Simulation summary

Crystal; Symmetry; Functional; μ_0M [T]; Spin polarization at the Fermi level [%]
V4Ru5In; P4/mmm; DFT (r2SCAN); 0.18; 65